Task: estimate the DFT-HSE06 result for ScNb$_2$O$_6$ (010) (P2$_1$/c) (film thickness 4.8 Å) (remark: doubtful: it includes the strain energy of another functional's geometry).
Answer: surface formation energy 0.9 J/m2

Q: What does DFT (LDA) give for the (10-10) surface of Pt2PdSn6 (P-3m1) (3.9 Å film)?
A: The workfunction is 4.8 eV.

Q: What does DSH give for Sr substituting for Rb in Rb2PdH6 (Fm-3m) (1 in 8) (remark: doubtful: the result may have an error that comes from the set-up or the analysis)?
A: The calculated largest gap near E$_F$ is 4.801 eV.

Task: estimate the DFT-HSE06 result for AgBi$_2$O$_3$F (010) (P2$_1$/m) (film thickness 7.1 Å).
Answer: mean nearest-neighbour distance 2.098 Å, slab thickness d between the centres of the outermost atoms 5.451 Å and minimum nearest-neighbour distance 2.052 Å

Q: What does PBEsol+DMFT give for the (100) surface of TiCo2Al (Imm2) (4.6 Å film)?
A: The calculated band-gap energy is 0.0 eV.

Task: estimate the optPBE-vdW result for a neutral Al-site vacancy (V$_{\mathrm{Al}}$) in Ti$_2$RuAl$_3$ (P6$_3$/mmc) (pure-element reservoirs, 36-atom supercell) (remark: doubtful: it includes the strain energy of another functional's geometry).
Answer: defect formation enthalpy ΔH$_f$ 2.0 eV

Q: What does DFT-r2SCAN give for SrMgAu$_2$Ge$_2$ (11-20) (P-3m1) (film thickness 8.9 Å) (remark: doubtful)?
A: The density of states within about 0.2 eV of the Fermi energy is 0.470 states/eV per atom.

Q: What does PET-OMat-S (machine-learned potential) give for AuSn$_5$P$_4$ (I4/mmm)?
A: The atomic volume is 22 Å^3/atom.

Q: What does DFT (LDA) give for Nb$_2$CrMn (P4/mmm)?
A: The density of states within about 0.4 eV of the Fermi energy is 0.742 states/eV per atom.

Q: What does DFT (LDA) give for VCr$_3$ (001) (Cmcm) (film thickness 8.1 Å)?
A: The density of states within about 0.2 eV of the Fermi energy is 0.982 states/eV per atom.

Task: estimate the PET-MAD-S 1.6 (machine-learned potential) result for Al$_5$Ga$_3$N$_4$P$_4$ (P1).
Answer: Hill-averaged shear modulus G$_H$ 73.69 GPa, polycrystalline Young's modulus (Hill) 184.4 GPa, highest zone-center phonon frequency of the computed cell 669.0 cm⁻¹, Ga$_2$NP–Al$_2$NP mixing energy (Cm endmembers as reference) 37.58 meV/atom, ν$_{VRH}$ 0.251 and empirical-model Hv 11.13 GPa

Q: What does HSE06+D3(BJ) give for the neutral Tl self-interstitial (Tl$_{\mathrm{i}}$) in TlAu$_3$O$_6$ (C2/m) (pure-element reservoirs, 30-atom supercell) (remark: doubtful: it includes the strain energy of another functional's geometry)?
A: The defect formation enthalpy ΔH$_f$ is 2.7 eV.

Task: estimate the DFT-PBEsol result for a Mn atom occupying a Ge lattice site (Mn$_{\mathrm{Ge}}$) in A15 Cr$_3$Ge (1 out of 8).
Answer: density of states within about 0.4 eV of the Fermi energy 0.818 states/eV per atom, DOS spin polarization near E$_F$ 1.94 % and highest spin moment of any atom 1.408 μB

Q: What does r²SCAN+SOC give for Sb substituting for Sn in GeSi5C5Sn (Pm) (1 in 4) (remark: doubtful: it includes the strain energy of another functional's geometry)?
A: The substitution energy E$_{sub}$ is 1.3 eV.

Q: What does r²SCAN+SOC give for CaPd$_2$Au$_4$ (101) (I4/mmm) (film thickness 12.7 Å) (remark: doubtful)?
A: The density of states within about 0.2 eV of the Fermi energy is 0.301 states/eV per atom.

Q: What does vdW-DF2 give for SrSnS$_2$ (P2$_1$/m)?
A: The hole conductivity effective mass (directional harmonic mean) is 0.221 mₑ.